First-principles data

At the r2SCAN+rVV10 level, glassy Ta$_{0.52}$Nb$_{0.41}$Ge$_{0.07}$O$_{2.465}$ (remark: a learned potential made the glass) shows a Cahill–Pohl κ$_{min}$ at room temperature of 0.75 W m⁻¹ K⁻¹, a κ$_{min}$ (Cahill-Pohl, high-T limit) of 0.80 W m⁻¹ K⁻¹, a longitudinal speed of sound of 4.04 km/s and a transverse sound speed c$_{T}$ of 2.30 km/s.
According to r2SCAN+rVV10, amorphous Si64Mg29Al7 oxide (remark: a learned potential made the glass) has a Cahill–Pohl κ$_{min}$ at room temperature of 1.2 W m⁻¹ K⁻¹, a κ$_{min}$ (Cahill-Pohl, high-T limit) of 1.4 W m⁻¹ K⁻¹, a longitudinal speed of sound of 6.39 km/s and a transverse sound speed c$_{T}$ of 3.69 km/s.
According to r2SCAN+rVV10, amorphous Sn72Ga28 oxide (remark: a learned potential made the glass) has a Cahill–Pohl κ$_{min}$ at room temperature of 0.99 W m⁻¹ K⁻¹, a κ$_{min}$ (Cahill-Pohl, high-T limit) of 1.1 W m⁻¹ K⁻¹, a longitudinal speed of sound of 5.44 km/s and a transverse sound speed c$_{T}$ of 2.76 km/s.
At the r2SCAN+rVV10 level, glassy In$_{0.83}$Si$_{0.17}$O$_{1.58}$ (remark: a learned potential made the glass) shows a Cahill–Pohl κ$_{min}$ at room temperature of 0.89 W m⁻¹ K⁻¹, a κ$_{min}$ (Cahill-Pohl, high-T limit) of 0.99 W m⁻¹ K⁻¹, a longitudinal speed of sound of 4.97 km/s and a transverse sound speed c$_{T}$ of 2.45 km/s.